compound & system & method & remark & ¹¹B Fermi contact term A_iso [MHz] & dipolar hyperfine coupling T of ¹¹B (A∥ = a_iso + 2T) [MHz] \\
\hline
c-boron nitride & (C_B + S_N) complex, charge +1, spin 1/2, about C3v symmetry, nucleus: B with 4 N at 1.54 to 1.56 Å, 2.28 Å from the atom with the most spin, mean of 3 alike & DFT-HSE06 & in a test radical the isotropic part was over 25% off the all-electron value & 9.47 & 1.02 \\